Simulation summary

CoMn<sub>3</sub>Sn<sub>4</sub> (P4/mmm, No. 123) by r2SCAN => magnetic moment 1.5 μB per atom
Al<sub>5</sub>Cu<sub>4</sub>Mn (P4/mmm, No. 123) by LDA => magnetic moment 0.1 μB per atom
MnCo2 (Fd-3m) by TM => magnetic moment 2.3 μB per atom
CrPt<sub>5</sub> (Pm, No. 6), +2.4% uniaxial strain along [010], other dimensions held by r2SCAN => magnetic moment 0.0 μB per atom